compound  symmetry  case  theory  mean atomic volume [Å³/atom]
VCoSiGe  Pmm2  1 + 1 superlattice  PET-OMat-S (machine-learned potential)  13.1
Au3K2CsAs2  R-3m  -  PBEsol  28.0
Zn2CuPtLa  P4/nmm  -  r2SCAN  18.8
B2 PtAl  Pm-3m  -  PBEsol  14.3